Calculated properties

1. amorphous phase of InGaZnO4 (270 K/ps quench), O atom (bonded to 2 Ga; 2.90 Å from the defect) at an O vacancy holding one H (charge +1; as H on metal; the missing O was bonded to 2 In and 1 Zn; nearest metals Zn at 1.9 Å, In at 2.1 Å, In at 2.3 Å, Ga at 3.2 Å and Ga at 3.3 Å): HSE06 on r²SCAN geometries (remark: such values missed their lab check; a learned potential made the glass) quadrupole coupling C_Q of ¹⁷O 4.89 MHz